Computed values

GGA-PBEsol predicts that GeSi2N4 (#6) (uniaxially strained by -1.6% along [001]) has a maximum distance from Ge to its first-shell neighbors of 1.830 Å and an average strain perpendicular to the loading direction of 0.481 %.

GGA-PBEsol predicts that SiGe (Pmma) (+1.2% biaxial strain in the (100) plane) has a maximum distance from Ge to its first-shell neighbors of 2.451 Å and a strain perpendicular to the (100) plane of -0.556 %.